Computed values

DFT-LDA predicts that hcp lanthanum ((0001) plane strained biaxially by +1%) has a lattice strain Δd/d$_{0}$ of the (0001) planes of -1.034 %.